First-principles data

1. monoclinic hafnium oxide in P2₁/c, (Ti(Hf) + Liᵢ) complex, charge -1, spin 1, about C1 symmetry, nucleus: Ti with 7 O at 2.09 to 2.38 Å and 1 Li at 2.31 Å, part of the defect and with the most spin: r2SCAN on HSE06 geometries (remark: not checked against measurements; the sign means little, as η is near 1) ⁴⁷Ti quadrupolar coupling constant 21.5 MHz